quartz (silicon(IV) oxide) (space group P3221, #154), Au_Si, charge -2, spin 1/2, about C1 symmetry, nucleus: O with 1 Si at 1.57 Å and 1 Au at 1.97 Å, 1.97 Å from the atom with the most spin, the higher in isotropic coupling's size of 2 such by r2SCAN on HSE06 geometries → nuclear quadrupole coupling constant of ¹⁷O -4.77 MHz, atomic spin population (Voronoi partitioning) 0.058 electrons
monoclinic hafnium(IV) oxide, Co_Hf, charge +1, spin 1, about C1 symmetry, nucleus: O with 3 Hf at 2.04 to 2.17 Å, 4.01 Å from the atom with the most spin by r2SCAN on HSE06 geometries (remark: a lower, rearranged state exists; the ground state is unsure) → nuclear quadrupole coupling constant of ¹⁷O 1.14 MHz, atomic spin population (Voronoi partitioning) 0.055 electrons
alpha-aluminum(III) oxide (space group R-3c, #167), V_Al–Ge_Al center, charge -1, spin 1/2, about C1 symmetry, nucleus: O with 3 Al at 1.87 to 1.99 Å, with the most spin by r2SCAN on HSE06 geometries → nuclear quadrupole coupling constant of ¹⁷O -11.1 MHz, atomic spin population (Voronoi partitioning) 0.704 electrons
cubic yttrium sesquioxide, V_Y, charge 0, spin 1/2, on the Y site with 6 O at a mean 2.28 Å, about C2 symmetry, nucleus: O with 1 O at 1.32 Å and 2 Y at 2.57 to 2.61 Å, with the most spin, mean of 2 alike by r2SCAN on HSE06 geometries (remark: the sign means little, as η is near 1) → nuclear quadrupole coupling constant of ¹⁷O 14.7 MHz